Simulation summary

At the CCSD(T)//ωB97X-D3(BJ) level, the gas-phase dissociative ionization e⁻ + InH2(SiMe3) → InH2⁺ + SiMe3 + 2 e⁻ (remark: not checked against measurements) shows a thermodynamic threshold energy at 0 K of 9.37 eV. At the PBE0-D3(BJ) level, the gas-phase reaction Mo(nPr)Cl5 → MoCl5 + nPr shows a reaction enthalpy for bond cleavage at 298 K of 57.6 kJ mol⁻¹ and a molar reaction entropy Δ_rS_m at 298 K and 1 bar of 203 J/(mol K). At the rev-vdW-DF2 level, an ordered monolayer of the alkyne C8H6 (Si-H* + R-C≡CH → Si-CH=CHR*, R = phenyl) on H–Si(111) (one H on each surface Si) (3.13 molecules/nm², 2 per cell) (remark: this kind of calculation missed its lab check; such changes were mostly too negative) shows a ΔWF upon coating (vacuum-level offset, band bending not included) of -0.81 eV. According to binary-encounter-Bethe (BEB) theory on Hartree-Fock orbitals with an ωB97M-V threshold, gaseous TaEtCl3 (name: trichloro(ethyl)tantalum) (remark: not checked against measurements; Hartree-Fock's electronic state may differ from DFT's) has a total EI cross section (8 eV) of 0.0904 Å², a total EI cross section (10 eV) of 0.332 Å², a total EI cross section (12 eV) of 0.600 Å², a total EI cross section (15 eV) of 2.10 Å², a total EI cross section (20 eV) of 6.65 Å² and a total EI cross section (30 eV) of 12.7 Å². At the r²SCAN molecular dynamics level, one impact of a neutral 42 eV Ar atom on (0001) face of graphite (θ = 0° from the surface normal, impact parameters b1 = 0.08 Å and b2 = 1.36 Å (both top-layer C), T_slab = 0 K, depth = 0 at the topmost host atom, negative above) (remark: one trajectory, not a mean) shows a projectile depth after 50 fs of -0.17 Å, a projectile depth after 83 fs of -0.71 Å, a projectile depth after 96.4 fs of -1.38 Å, a projectile depth after 107.9 fs of -2.03 Å, a projectile depth after 118.8 fs of -2.64 Å and a projectile depth after 130.6 fs of -3.31 Å. According to ωB97M-V//ωB97X-D3(BJ), gaseous InH2 (name: indium dihydride) (remark: not checked against measurements) has a vertical ionization energy of 7.60 eV, an IE_ad of 6.66 eV, a VEA of 0.92 eV, an EA_ad of 1.36 eV and a vertical detachment energy (VDE) of the anion of 1.68 eV. At the HSE06 on r²SCAN+rVV10 geometries level, wurtzite GaN with 25% Sc on the cation sublattice (film orientation (0001), biaxial strain 0%, one Ga36Sc12N48 SQS, switching path: uniform, via layered hexagonal) (remark: not checked against measurements) shows a barrier height for polarization switching of 392.1 meV per formula unit. At the PBE0-D3(BJ)//ωB97X-D3(BJ) level, the gas-phase dissociative ionization e⁻ + SiCl3(acac) → SiCl2(acac)⁺ + Cl + 2 e⁻ (acac: acetylacetonato) (remark: not checked against measurements) shows a thermodynamic threshold energy at 0 K of 8.91 eV. According to a collision-limit estimate on ωB97M(2)//PBE0-D3(BJ), the gas-phase reaction [ZnH(NEt2)]2 → 2 ZnH(NEt2) (remark: not checked against measurements) has an upper bound on log10(k∞/s⁻¹) at 200 °C of 4.5, an upper bound on log10(k∞/s⁻¹) at 300 °C of 7.0 and an upper bound on log10(k∞/s⁻¹) at 400 °C of 8.7. According to r²SCAN on r²SCAN+rVV10 geometries, the 5-cation-layer α-Ga2O3(11-20) slab (corundum, R-3c) in vacuum (clean slab, indexed to a 5.0 × 5.0 × 13.4 Å bulk cell) (remark: not checked against measurements) has a surface energy γ (mean of both faces) of 1.62 J/m2, an energy relative to the bulk β (C2/m) phase of 420.2 meV per cation, an energy of the crystal that it was cut from relative to the bulk β (C2/m) phase of 28.6 meV per cation and a magnitude of the vacuum potential step across the slab of 0.01 eV. At the PBEsol ΔSCF on r²SCAN geometries level, a C–O defect pair (C_i–O_i) in 4H-SiC (4H polytype, charge +2, on the C site with 4 Si at 1.88 to 1.90 Å, atom: Si with 1 O at 1.67 Å and 3 C at 1.83 to 1.87 Å, 1.7 Å from the defect) (remark: such values missed their lab check; the frozen core may make Si's shifts 10 to 20% too large) shows a Si 2p core-level shift relative to the same site in the perfect crystal of 1.37 eV and a Si 2p BE shift referenced to the mean over Si sites in the pristine host of 1.39 eV. According to r²SCAN+rVV10, the reaction Si-O + HCl → Si-Cl + H-O of one molecule with one Si-O bond in SiO2 with an amorphous structure (one scissile bond of 1.63 Å selected for a low-lying transition state, with 4 O around the target Si and 2 Si around the leaving O, whose other bond is at 122° to it) (remark: a learned potential made the glass; the highest of 2 saddles; rough, as the saddle's unstable mode wasn't resolved) has a zero-point correction to ETS, with the free gas and the empty glass as reference of 0.08 eV. According to harmonic transition-state theory on r²SCAN+rVV10//rev-vdW-DF2, the reaction AlH2(Cp)* → AlH(Cp)* + H* on Al-terminated γ-TiAl(110) (remark: the same calculation in rev-vdW-DF2 missed its lab check on barriers; the saddle has no imaginary mode on a rigid slab; the path may not begin at the reactant's pose; the slab's lower magnetic state isn't used) has a log10 of the reverse rate coefficient in s⁻¹ per surface site at 300 °C, for unit coverages of the reacting species of 7.6 and a log10 of the reaction probability per gas-surface collision at 300 °C of 0.0. According to PBE0-D3(BJ)/SMD//B3LYP-D4 with no outer waters, the aqueous conversion of [CrF4(OH)(H2O)]²⁻ (octahedral, quartet) to [CrF4(OH)]²⁻ (square pyramidal, quartet) (mass-balanced with liquid-phase water) (remark: not checked against measurements) has a change in standard Gibbs free energy at 25 °C of 16.3 kJ mol⁻¹. According to PBE0-D3(BJ) on r²SCAN+rVV10 geometries, one Kr atom in a-SiC:H with 42 at.% H (modeled as Si40C44H60) (bottleneck of one cell, ring atoms: 9 Si and 9 C, center to nearest atom of unperturbed glass: 1.42 Å, shortest contact: 2.16 Å for Kr–H) (remark: not checked against measurements; the glass is a bond-switching model) has a permeation activation energy EP (maximum along the most favorable pathway through the glass, measured from the free gas) of 2.60 eV and a diffusion barrier (highest point on the lowest-barrier path through the glass, relative to the lowest-energy site) of 2.97 eV. At the LAK with a full core hole on r²SCAN geometries level, an O atom (neighbours In at 2.13 Å (which has 5 O), Ga at 2.16 Å (5 O), In at 2.22 Å (5 O), In at 2.27 Å (5 O)) in In-Ga-Zn oxide (amorphous, 3:1:1 metal atomic ratio) (no defects, quench #2, broadening = 1 eV, energy calibrated to expt. ZnO peak) (remark: such values missed their lab check; a learned potential made the glass) shows an O K-edge absorption onset at a cross section of 0.25 Mb of 531.32 eV, a center of mass of the O K-edge XAS spectrum between 528 and 548 eV of 538.12 eV, an O K-edge XANES peak energy (peak 1 of 4) of 533.2 eV, an O K-edge absorption peak energy (2nd of 4 peaks) of 536.7 eV, an O K-edge XAS peak energy E_peak (3rd of 4) of 539.1 eV and a 4th peak energy in O K-XANES (of 4 peaks) of 545.5 eV.